{"compound": "the gas-phase dissociation Y(NH2)(OEt)2⁺ → Y(OEt)2 + NH2⁺", "method": "ωB97M-V//ωB97X-D3(BJ)", "remark": "not checked against measurements", "dissociation energy at 0 K [eV]": 7.23}
{"compound": "the gas-phase dissociation NbF5(PMe3)⁻ → NbF4(PMe3) + F⁻", "method": "ωB97M-V//ωB97X-D3(BJ)", "remark": "not checked against measurements", "dissociation energy at 0 K [eV]": 3.46}
{"compound": "gas-phase dissociation LaCl2(OSiMe3)⁺ → LaCl2⁺ + OSiMe3", "method": "ωB97M-V//ωB97X-D3(BJ)", "remark": "not checked against measurements", "dissociation energy at 0 K [eV]": 2.70}
{"compound": "gas-phase dissociation Pt(C2Me2)(CO)2⁺ → Pt(CO)2⁺ + MeC≡CMe", "system": "C2Me2: 2-butyne", "method": "ωB97M-V//ωB97X-D3(BJ)", "remark": "not checked against measurements; far from the other functionals", "dissociation energy at 0 K [eV]": 1.96}
{"compound": "gas-phase dissociation NbCl4(OSiMe3)⁻ → NbCl4⁻ + OSiMe3", "method": "ωB97M-V//ωB97X-D3(BJ)", "remark": "not checked against measurements", "dissociation energy at 0 K [eV]": 4.28}
{"compound": "gas-phase dissociation dmap⁺ (rearranged) → (CH3)2NCH2C(O)CH3⁺ + H", "system": "parent molecule: 1-dimethylamino-2-propoxyl radical", "method": "ωB97M-V//ωB97X-D3(BJ)", "remark": "not checked against measurements", "dissociation energy at 0 K [eV]": 3.94}
{"compound": "the gas-phase dissociation Zr(NMe2)3(O2CH)⁻ → Zr(NMe2)3 + O2CH⁻", "method": "ωB97M-V//ωB97X-D3(BJ)", "remark": "not checked against measurements; the ion is at best metastable", "dissociation energy at 0 K [eV]": 2.12}
{"compound": "gas-phase dissociation Ru(NH2)(hfac)(CO)2⁺ → Ru(hfac)(CO)2⁺ + NH2", "system": "hfac: hexafluoroacetylacetonato", "method": "ωB97M-V//ωB97X-D3(BJ)", "remark": "not checked against measurements", "dissociation energy at 0 K [eV]": 2.56}
{"compound": "gas-phase dissociation CoCp(CO)(py)⁺ → Co(CO)(py)⁺ + Cp", "system": "py: pyridine", "method": "ωB97M-V//ωB97X-D3(BJ)", "remark": "not checked against measurements; the double hybrid and the other functionals disagree", "dissociation energy at 0 K [eV]": 2.77}
{"compound": "gas-phase dissociation S(NEtMe)2⁺ → S(NEtMe) + NEtMe⁺ (rearranged)", "method": "ωB97M-V//ωB97X-D3(BJ)", "remark": "not checked against measurements", "dissociation energy at 0 K [eV]": 0.12}
{"compound": "the gas-phase dissociation TiCl3(Me-amd)⁻ → TiCl2(Me-amd)⁻ + Cl", "system": "Me-amd: N,N'-dimethylacetamidinato", "method": "ωB97M-V//ωB97X-D3(BJ)", "remark": "not checked against measurements; far from the other functionals", "dissociation energy at 0 K [eV]": 4.67}
{"compound": "gas-phase dissociation Hf(NMe2)3(SMe)⁺ → Hf(NMe2)2(SMe)⁺ + NMe2", "method": "ωB97M-V//ωB97X-D3(BJ)", "remark": "not checked against measurements", "dissociation energy at 0 K [eV]": 2.56}
{"compound": "gas-phase dissociation GaMe2(iPr-amd)⁺ → GaMe(iPr-amd)⁺ + CH3", "system": "iPr-amd: N,N'-diisopropylacetamidinato", "method": "ωB97M-V//ωB97X-D3(BJ)", "remark": "not checked against measurements", "dissociation energy at 0 K [eV]": 1.09}
{"compound": "the gas-phase dissociation SnMe3(dmae)⁺ → SnMe3 + dmae⁺ (rearranged)", "system": "dmae: 2-dimethylaminoethoxo", "method": "ωB97M-V//ωB97X-D3(BJ)", "remark": "not checked against measurements", "dissociation energy at 0 K [eV]": 1.12}
{"compound": "gas-phase dissociation CrCpF⁺ → CrF + Cp⁺", "method": "ωB97M-V//ωB97X-D3(BJ)", "remark": "not checked against measurements", "dissociation energy at 0 K [eV]": 4.42}
{"compound": "gas-phase dissociation Sc(NH2)(NEtMe)2⁺ (rearranged) → Sc(NEtMe)2 + NH2⁺", "method": "ωB97M-V//ωB97X-D3(BJ)", "remark": "not checked against measurements", "dissociation energy at 0 K [eV]": 8.63}